Formula, System, Theory, Remark, ²⁵Mg quadrupolar coupling constant CQ [MHz], net unpaired spin inside the atomic Voronoi polyhedron [electrons]
MgO, "C_O, charge +3, spin 1/2, about Cs symmetry, nucleus: Mg with 6 O at 1.99 to 2.15 Å and 1 C at 2.40 Å, 2.4 Å from the atom with the most spin", DD-PBE0 on HSE06 geometries, this charge is never the stable one, 1.71, 0.002